DFT results

With r2SCAN+rVV10 shifted to the HSE06 gap, we obtain for NaLiSnBr$_4$ in No. 74 a n(0) of 2.00, a high-frequency dielectric constant ε$_∞$ of 3.99, a real part of the complex refractive index at 589 nm of 2.09, a double refraction at long wavelengths of 0.021, a birefringence Δn at 589 nm of 0.024 and an Abbe number of 14.
With r2SCAN+rVV10, we obtain for AgInS2 in P3m1 a mean atoms-in-molecules (AIM) charge on Ag of 0.42 e, a mean atoms-in-molecules (AIM) charge on In of 1.29 e and a mean atoms-in-molecules (AIM) charge on S of -0.86 e.